Computed values

Crystal & System & Theory & Result \\
\hline
aqueous-phase [Ga(C2H2O2S)(H2O)4]+ & octahedral, singlet, ligand bound by 1 carboxyl O and 1 thiol S; ligand, in any protonation state: thioglycolate & B3LYP-D4/C-PCM with no outer waters & Ga–O_carboxyl bond distance 1.955 Å; bond length from Ga to the ligand's thiol S 2.274 Å; shortest bond distance between gallium and an aqua ligand 2.054 Å; largest Ga–O_w bond distance 2.097 Å \\
dication [Ga(C2H3O3)(H2O)4]²⁺ in water & octahedral, singlet, ligand bound by 1 alcohol OH and 1 carboxyl O, protonated at coordinated alcohol O; ligand, in any protonation state: glycolate & B3LYP-D4/C-PCM with no outer waters & Ga–O_carboxyl bond distance 1.920 Å; bond length from Ga to the ligand's alcohol OH 2.019 Å; shortest bond distance between gallium and an aqua ligand 1.986 Å; largest Ga–O_w bond distance 2.028 Å \\
dication [Ga(C2H4NO2)(H2O)4]²⁺ in water & octahedral, singlet, ligand bound by 1 amine N and 1 carboxyl O; ligand, in any protonation state: glycinate & B3LYP-D4/C-PCM with no outer waters & Ga–O_carboxyl bond distance 1.932 Å; bond distance between the gallium centre and the ligand's amine N atom 2.031 Å; shortest bond distance between gallium and an aqua ligand 2.013 Å; largest Ga–O_w bond distance 2.051 Å \\